amorphous Zr50Bi41Te9 oxide was studied in r2SCAN+rVV10 (remark: a learned potential made the glass), where its mass density (ρ) equals 6.764 g cm⁻³, its elastic modulus equals 75.3 GPa, its cation coordination number (mean) equals 5.74, its mean bond length equals 2.186 angstrom and its formation energy E_f equals -2.54 eV atom⁻¹. amorphous Sb44Ge16Si10S30 was studied in r2SCAN with HSE06's shift (remark: a learned potential made the glass), where its real part of the refractive index at 1550 nm equals 4.142. a-Fe0.43Co0.37Y0.2 was studied in r2SCAN (remark: a learned potential made the glass), where its mass density (ρ) equals 6.918 g cm⁻³, its mean bond length equals 2.757 angstrom and its formation energy E_f equals 0.0378 eV atom⁻¹. Within r2SCAN with HSE06's shift, amorphous Si50B38P12 oxide (remark: a learned potential made the glass) is found to have a calculated optical gap E_opt from Tauc extrapolation of 8.14 eV and a real part of the refractive index at 633 nm of 1.465.